[DFT (r2SCAN)] Ba2PbPdO4 (space group I4/mmm) (remark: doubtful: two programs disagree under PBEsol): energy of mixing from Ba3PdO4 and Pb3PdO4 in the I4/mmm structure = -85.60 meV/atom